* β-indium monoselenide: LDA mean atomic volume 27.9 Å³/atom
* Nb2W4PtAl (#6): BEEF-vdW N(E) within ~0.4 eV of EF 0.971 states/eV per atom, mixing enthalpy with respect to Pm-3 W6PtAl and Pm-3 Nb6PtAl 24.26 meV per atom
* ScAu8Ga2 (001) (#12), 6.5 Å thick layer: HISS theoretical energy gap 0.00 eV
* ordered Ga0.25Al0.75N (#4), Ge_Ga, on 1 of 4 sublattice sites: HSE06 (remark: doubtful: it includes the strain energy of another functional's geometry) substitution energy 3.54 eV
* ZnP2O4H4 (#51), S_O (2-fold site), on 1 of 16 sublattice sites: r2SCAN+rVV10 (remark: doubtful: the cell isn't fully relaxed) substitution energy 2.99 eV
* Ni8In (#139): PBEsol mean atomic volume 11.3 Å³/atom
* Cs2Mg2KTlTe4 (#8): PBEsol+D3(BJ) (remark: doubtful: it includes the strain energy of another functional's geometry) formation enthalpy -0.81 eV per atom
* Na2Pb2S3 (#12): PBEsol average electron effective mass 0.49 m₀
* fergusonite LaNbO4 (C2/c), Na substituting for La, 1 in 4: PET-OMat-S (machine-learned potential) (remark: doubtful) substitution energy 9.16 eV
* Ca2MnBr6, sheet: r2SCAN+rVV10 ionisation energy 6.87 eV
* SrAg2GaGe (100) (#107), 9.0 Å thick layer: MACE-MPA-0 (machine-learned potential) surface formation energy 0.73 J m-2
* ordered Ge1.5Si15.5Ga (#8), dopants on nearby sites: PBEsol (remark: doubtful) binding energy Eb of the defect pair (negative for attraction) 0.074 eV
* CaLa2Ni2 (100) (#65), 8.3 Å thick layer: r2SCAN surface formation energy 0.75 J m-2
* pyrite-type iron ditelluride (001), 15.4 Å thick layer: HSE06 (remark: doubtful: this k-mesh is coarse for a metal) ionisation energy 5.63 eV
* YZn3N3 (#194): PBEsol elastic stiffness c13 76.55 GPa, elastic stiffness c33 286.5 GPa, elastic stiffness c44 73.38 GPa, Poisson's ratio (Voigt–Reuss–Hill average) 0.264
* Sr4Au2N (100) (#139), 5.1 Å thick layer: rev-vdW-DF2 theoretical energy gap 0.00 eV